DFT results

compound & space group & method & remark & result \\
\hline
K$_{2}$Co(CO$_{3}$)$_{2}$·4H$_{2}$O & P2$_{1}$/c, No. 14 & HSE06 & - & theoretical E$_{g}$^dir 5.00 eV \\
LaPbNaBr$_{6}$ & P$\bar{3}$1c, No. 163 & HSE06 & - & theoretical E$_{g}$^dir 4.48 eV; theoretical band-gap energy (incl. SOC) 3.49 eV; theoretical direct band gap with SOC 3.61 eV \\
KFeH4P4O14 & P-1 & HSE06 & - & theoretical E$_{g}$^dir 4.41 eV \\
WCe$_{3}$O$_{6}$Cl$_{3}$ & P6$_{3}$/m, No. 176 & HSE06 & - & theoretical E$_{g}$^dir 2.91 eV \\
LiBaScSe3 & Cmcm & HSE06 & - & theoretical E$_{g}$^dir 2.20 eV; theoretical band-gap energy (incl. SOC) 1.84 eV; theoretical direct band gap with SOC 2.15 eV \\
chalcopyrite-type CuPN$_{2}$ & - & HSE06 & - & theoretical E$_{g}$^dir 3.66 eV; theoretical band-gap energy (incl. SOC) 3.28 eV \\
BaMgO2 & Cmcm & r²SCAN & - & theoretical E$_{g}$^dir 3.86 eV \\
MoAc$_{3}$O$_{6}$Cl$_{3}$ & P6$_{3}$/m, No. 176 & r²SCAN & - & theoretical E$_{g}$^dir 2.80 eV; theoretical band-gap energy (incl. SOC) 2.74 eV \\
SnLi$_{4}$O$_{4}$ & Cmcm, No. 63 & HSE06 & - & theoretical E$_{g}$^dir 4.50 eV; theoretical band-gap energy (incl. SOC) 4.50 eV; theoretical direct band gap with SOC 4.50 eV \\
K3PaNb2O9 & P-3m1 & HSE06 & - & theoretical E$_{g}$^dir 3.84 eV; theoretical band-gap energy (incl. SOC) 3.61 eV; theoretical direct band gap with SOC 3.69 eV \\
C15H16N2O3S & P-1 & r²SCAN+rVV10 & - & theoretical E$_{g}$^dir 3.01 eV \\
NpAgKS$_{3}$ & Cmcm, No. 63 & HSE06 & - & theoretical E$_{g}$^dir 1.99 eV \\
LaScNiP2 & P63mc & HSE06 & - & theoretical E$_{g}$^dir 0.50 eV; theoretical band-gap energy (incl. SOC) 0.07 eV; theoretical direct band gap with SOC 0.49 eV \\
ReRb$_{2}$OCl$_{5}$ & I4mm, No. 107 & HSE06 & - & theoretical E$_{g}$^dir 2.15 eV; theoretical band-gap energy (incl. SOC) 2.13 eV; theoretical direct band gap with SOC 2.21 eV \\
orthorhombic C5H9ErN2O8 & No. 20 & r²SCAN+rVV10 & 4f levels left out & theoretical E$_{g}$^dir 5.09 eV \\
TlMnSnBr6 & P312 & HSE06 & - & theoretical E$_{g}$^dir 0.90 eV; theoretical band-gap energy (incl. SOC) 0.78 eV \\